First-principles data

At the r²SCAN+rVV10 level, the reaction Si-O + H2 → Si-H + H-O of one molecule with one Si-O bond in Si4O5N2 (amorphous) (selected typical bond: 1.63 Å, target Si coordination: 2 O and 2 N, leaving O coordination: 2 Si, bond angle at that O: 152°, reported for the reaction's final state) (remark: a learned potential made the glass) shows a distance from the attacked Si to the leaving O of 3.07 Å, a distance from the attacked Si to the molecule's attacking H of 1.44 Å, a distance from the molecule's attacking H to the transferred H of 2.27 Å and a distance from the leaving O to the transferred H of 0.97 Å. At the r²SCAN+rVV10 level, the reaction Si-O + H2 → Si-H + H-O of one molecule with one Si-O bond in amorphous SiOₓ with x = 1.75 (modelled as Si40O70) (at one 1.63 Å bond picked as typical, with the attacked Si bonded to 3 O and 1 Si, and the leaving O to 2 Si at an angle of 144° to the bond, with the molecule beside it, before it reacts) (remark: the glass is a bond-switching model) shows a distance from the attacked Si to the leaving O of 1.63 Å, a distance from the attacked Si to the molecule's attacking H of 4.11 Å, a distance from the molecule's attacking H to the transferred H of 0.75 Å and a distance from the leaving O to the transferred H of 3.69 Å. At the r²SCAN+rVV10 level, the reaction Si-O + HF → Si-F + H-O of one molecule with one Si-O bond in La2Si2O7 (amorphous) (at one 1.64 Å bond picked for a low product, with the attacked Si bonded to 4 O, and the leaving O to 1 Si and 2 La at angles of 96° and 108° to the bond, at the transition state) (remark: a learned potential made the glass; other bonds change too; the highest of 2 saddles; a higher saddle may lie on the way) shows a distance from the attacked Si to the leaving O of 1.78 Å, a distance from the attacked Si to the molecule's F of 2.01 Å, a distance from the molecule's F to the transferred H of 2.08 Å and a distance from the leaving O to the transferred H of 0.99 Å. At the r²SCAN+rVV10 level, the reaction Si-O + CH3OH → Si-OCH3 + H-O of one molecule with one Si-O bond in amorphous SiOCN with 11% H (modelled as Si40O40N18C10H14) (at one 1.6 Å bond picked as typical, with the attacked Si bonded to 3 O and 1 C, and the leaving O to 2 Si at an angle of 120° to the bond, with the molecule beside it, before it reacts) (remark: the glass is a bond-switching model) shows a distance from the attacked Si to the leaving O of 1.60 Å, a distance from the attacked Si to the molecule's O of 7.62 Å, a distance from the molecule's O to the transferred H of 0.97 Å and a distance from the leaving O to the transferred H of 7.26 Å.